According to RPBE on r²SCAN geometries, dissolved Li in TaSi2 in P6222 (rich limits set by the pure elements or spontaneous vacancies, ignoring other compounds) (remark: the same calculation in r2SCAN missed its lab check; this route is in doubt) has an activation energy for Si-vacancy-mediated diffusion at equilibrium under Ta-rich conditions, referenced to the most stable site of 1.90 eV and an equilibrium activation energy Q for diffusion via Si vacancies in the Si-rich limit, measured from its lowest-energy site of 2.64 eV.
According to r2SCAN meta-GGA, dissolved Li in CoSi2 in Fm-3m (rich limits set by the pure elements or spontaneous vacancies, ignoring other compounds) (remark: this method missed its lab check; this route is in doubt) has an activation energy for Si-vacancy-mediated diffusion at equilibrium under Co-rich conditions, referenced to the most stable site of 4.41 eV and an equilibrium activation energy Q for diffusion via Si vacancies in the Si-rich limit, measured from its lowest-energy site of 5.64 eV.
At the r2SCAN meta-GGA level, Zn impurity in TiSi2 in Fddd, No. 70 (chemical-potential range limited by precipitation of the pure elements or by vacancies forming spontaneously, without other compounds as competing phases) (remark: this method missed its lab check) shows an activation energy for Si-vacancy-mediated diffusion at equilibrium under Ti-rich conditions, referenced to the most stable site of 2.33 eV and an equilibrium activation energy Q for diffusion via Si vacancies in the Si-rich limit, measured from its lowest-energy site of 3.12 eV.
At the PBEsol on r²SCAN geometries level, Na impurity in MoSi2 in I4/mmm, No. 139 (chemical-potential range limited by precipitation of the pure elements or by vacancies forming spontaneously, without other compounds as competing phases) (remark: the same calculation in r2SCAN missed its lab check; may not be converged with the cell's size; this route is in doubt) shows an activation energy for Si-vacancy-mediated diffusion at equilibrium under Mo-rich conditions, referenced to the most stable site of 2.73 eV and an equilibrium activation energy Q for diffusion via Si vacancies in the Si-rich limit, measured from its lowest-energy site of 4.26 eV.